DFT results

aqueous [La(NH3)(H2O)7]³⁺, square antiprismatic, singlet by B3LYP-D4/C-PCM with 12 explicit outer waters → average La–N(NH₃) bond distance 2.703 angstrom, mean La–O(water) bond distance 2.638 angstrom, number of hydrogen bonds donated to outer-sphere water molecules 15, number of solute–outer water hydrogen bonds with the solute as acceptor 4
bare W(110), reaction HfCp(NMe2)3 → C11H22HfN3* + H* (by C-H scission; HfCp(NMe2)3 = (cyclopentadienyl)tris(dimethylamido)hafnium) at a full inhibitor layer of 2,2,6,6-tetramethyl-3,5-heptanedione (enol) (bound by Hthd → C11H19O2* + ½ H2; 1.3 per nm²), 1.48 nm² cell, gas at 10 Pa by transition-state theory on optB88-vdW//r2SCAN+rVV10 (remark: not checked against measurements; with estimated vibrations) → Arrhenius activation energy for reaction from the adsorbed state (250 °C) 0.91 eV, base-10 logarithm of the unimolecular rate constant from the adsorbed state in s⁻¹ at 250 °C -0.5, log10 of the probability of reaction per gas-surface collision at 250 °C -11.8
SiClI(a) → SiI(a) + Cl(a) on the Si-terminated (111) face of TiSi2, Strukturbericht C54 by optB88-vdW//rev-vdW-DF2 (remark: the same calculation in rev-vdW-DF2 missed its lab check; no saddle was found on the path) → top of the proposed energy profile, referenced to the adsorbed reactant 0.53 eV
fcc Cu(111) junction with an Cl areal density of 3 × 10¹⁸ m⁻² between the two Cu leads, listed from the bottom up, close-packed rows parallel, the two leads aligned by DFT-r2SCAN (remark: an idealized interface) → average Bader charge per Cl atom in the interlayer -0.59 e, shortest Cl–Cu interatomic distance 2.34 angstrom
isolated neutral Ca–Tc diatomic system, lowest electronic state found by scalar-relativistic r2SCAN → E_HOMO at R = 0.25 Å -5.83 eV, E_HOMO at R = 0.3 Å -5.32 eV, E_HOMO at R = 0.35 Å -4.93 eV, E_HOMO at R = 0.4 Å -6.07 eV, E_HOMO at R = 0.45 Å -5.15 eV, E_HOMO at R = 0.5 Å -4.30 eV
the reaction Al(N(CH3)2)Br2* → Al(N(CH3)2)Br* + Br* on Al-terminated Al3Ti(110) by harmonic transition-state theory on r2SCAN+rVV10//rev-vdW-DF2 (remark: the same calculation in rev-vdW-DF2 missed its lab check on barriers) → log10 of the rate constant of the forward reaction in s⁻¹ at 200 °C 10.6, log10 of the rate constant of the forward reaction in s⁻¹ at 300 °C 11.0, log10 of the rate constant of the forward reaction in s⁻¹ at 400 °C 11.2, log10 of the backward rate constant in site⁻¹ s⁻¹ at 300 °C and unit coverages 11.7, log10 of the probability of reaction per surface impingement from the gas at 300 °C 0.0
gas-phase reaction HfCp(NMe2)3 → HfCp(NMe2)2 + NMe2 by r2SCAN-D4//PBE0-D3(BJ) (remark: not checked against measurements) → ΔH_diss(298 K) of the bond 348.9 kJ mol⁻¹
pristine RuAl (110) facet, C atom (in C10H9Ru; bonded to H and 2 C, and to 2 Ru of the surface) of reacted RuCp2 (split into C10H9Ru (on Al and Ru) and H (on Ru)), coverage 1.00 per nm² by RPBE ΔSCF on r2SCAN+rVV10 geometries (remark: its lab check passed, but had no case like this; other products may be lower) → Fermi-referenced C 1s XPS binding energy calibrated to a single measured peak 284.70 eV
an O vacancy near the interface of HfO2/SiO2 on Si(001), 2.7 Å into the amorphous HfO2 from interface 2, the first interface of SiO2 with HfO2, at a site bonded to 3 Hf by DFT-HSE06 (remark: one site in one model; a lower structure may be missing; this method missed its lab check) → thermodynamic transition level ε(+2/+1) relative to the Si valence band maximum 0.68 eV, thermodynamic transition level (+2/+1), energy below the conduction band minimum of Si 0.44 eV, (+2/+1) charge transition level above the a-SiO2 VBM 4.19 eV, (+2/+1) charge transition level below the CBM of amorphous SiO2 3.29 eV, (+2/+1) charge transition level above the a-HfO2 VBM 3.87 eV, (+2/+1) charge transition level below the CBM of amorphous HfO2 1.68 eV
reaction ring-C6* → chain-C6* on Ni/Si-terminated NiSi(111), chain-C6: a chain of bare carbon atoms, ring-C6: a ring of bare carbon atoms by harmonic transition-state theory on rev-vdW-DF2 (remark: this method missed its lab check on barriers; the surface itself rearranges) → log10 of the rate constant of the forward reaction in s⁻¹ at 200 °C -8.6, log10 of the rate constant of the forward reaction in s⁻¹ at 300 °C -4.6, log10 of the rate constant of the forward reaction in s⁻¹ at 400 °C -1.7, log10 of the reverse rate constant in s⁻¹ at 300 °C 2.1
amorphous mixed oxide of indium, gallium and zinc in the atomic proportions 5:1:3, Zn atom (bonded to 4 O; 3.20 Å from the defect) at an O vacancy holding one H (charge -1; as H on metal; the missing O was bonded to 3 In and 1 Zn; nearest metals In at 1.7 Å, Zn at 2.1 Å, In at 2.5 Å, In at 2.6 Å and In at 3.4 Å) by LAK on r2SCAN geometries (remark: such values missed their lab check; a learned potential made the glass; it may ionize in a larger cell; metals trap two of the electrons, and in HSE06 such forms are almost never as stable as charge +1) → ⁶⁷Zn quadrupolar coupling constant C_Q 18.0 MHz
Nb in Im-3m, 1/2⟨111⟩ edge dislocation with an F interstitial, Burgers vector 1/2⟨111⟩, line along ⟨112⟩, glide plane (110), one defect per 8.0 Å of line by DFT-PBEsol → nearest-neighbor distance of F at the dislocation core 2.15 angstrom, Löwdin charge on F at the dislocation core -0.38 e, separation between the most favourable binding site and the centre of the dislocation core 2.0 angstrom, excess Voronoi cell volume at its preferred segregation site in the solute-free core 4.4 %